First-principles data

r2SCAN meta-GGA predicts that HgCdGeO4 (Cmcm) has an electron effective mass m* of 0.27 m₀.
r2SCAN meta-GGA gives Rh2MnSb (I4/mmm) a first-neighbor distance r(Rh–Mn) of 2.73 Å and a first-neighbor distance r(Rh–Sb) of 2.73 Å.
r2SCAN meta-GGA gives MgPd2 (I4/mmm) a 4d orbital population per Pd atom (occupied states) of 9.6 and a palladium 4d band centre (filled states only, Fermi level at zero) of -2.61 eV.
r2SCAN meta-GGA gives Mg2HfIr3 (Cmmm) an elastic tensor component C44 of 106 GPa, an elastic tensor component C55 of 104 GPa and an elastic tensor component C66 of 75.2 GPa.
r2SCAN meta-GGA predicts that tetragonal Hf₂NiAl₈ (P4/mmm) has a Fermi-level density of states g(E_F) in the presence of SOC of 0.37 per eV per atom and a cohesion energy calculated with SO coupling of 4.56 eV/atom.
r2SCAN meta-GGA gives orthorhombic Ca₃Pd₂Au₉ (Immm) a (ρλ)_max (worst transport axis) of 27.3 ×10⁻¹⁶ Ω m².
r2SCAN meta-GGA predicts that PtSbS (Pca21) has an average interband ε₂ between 800 and 2500 nm of 17.
r2SCAN meta-GGA gives hexagonal ErHg₃ (P6₃/mmc) a volume of 22.8 Å³ per atom.